With PBE, we obtain for the (100) surface plane of CdZn4SSe4 [Imm2, no. 44] (slab thickness = 8.2 Å) a surface energy σ of 0.31 J m⁻².

With PBE, we obtain for Nb substituting for Hf (4-fold site) in Hf3Ge2 [P4/mbm] (1 in 18) a density of states N(E) averaged over approximately EF ± 0.4 eV of 0.607 states/eV per atom.

Calculations on the (110) surface of B2 KCl [Pm-3m] (13.6 Å film) with PBE+D4 yield a calculated band gap of 4.26 eV. In experiments on bulk KCl (rock-salt, Fm-3m), the band gap is 8.5 eV (approximate).

With HSE06, we obtain for a neutral In monovacancy (V_{In}) (site 4 of 4) in In2GaAs2Sb [P3m1, no. 156] (simulation box of 36 atoms) (remark: doubtful) a net spin magnetization integrated over the cell of 0.468 μB and a highest spin magnetic moment among all atomic sites of 0.084 μB.